DFT results

| formula | symmetry | system | theory | result | expt. |
|---|---|---|---|---|---|
| (10-11)-oriented Al3MnHf2 surface | #166 | - | DFT-r2SCAN | surface energy 1.86 J m-2 | - |
| Ca3N2 (calcium nitride) | #62 | spin-paired calculation | DFT-r2SCAN | E_f -0.84 eV/atom | Ca3N2 (Ia-3): formation enthalpy -431 kJ/mol (298 K) |